Simulation summary

* YPd2Si2 [I4/mmm]: r²SCAN real part ε1 of the complex permittivity for 633 nm light -5.7, absorptive part ε2 of the complex permittivity for 633 nm light 12